* AcMg2Bi2 (space group P-3m1, #164): r2SCAN+rVV10, from the Fermi surface mean plasma frequency 3.62 eV
* ScTiH4 (space group P4/mmm): r2SCAN+rVV10, from the Fermi surface mean plasma frequency 1.49 eV